Simulation summary

Compound	Symmetry	System	Functional	Remark	Result
(100) orthorhombic Zn3S2Se surface	Imm2	5.7 Å film	SevenNet-0 (machine-learned potential)	-	surface energy γ 0.4 J/m²
rhombohedral NbMo	R-3m	-	GGA-PBE	-	calculated electronic band gap 0.0 eV
Ge6Si	Cm	As substituting for Si (site 2 of 2), 1 in 6	optB88-vdW	doubtful: it includes the strain energy of another functional's geometry	energy of substitution 0.1 eV
rhombohedral Cd2HgZn2S5	R3m	silver substituting for zinc (site 2 of 2), 1 in 8	GGA-PBEsol	doubtful	M_tot per cell 0.198 Bohr magnetons; largest atomic spin magnetic moment 0.033 Bohr magnetons